DFT results

Sn<sub>7</sub>NbIr<sub>4</sub> (Fd-3m), distant pair / r2SCAN meta-GGA / shortest Nb–Nb distance 5.470 angstrom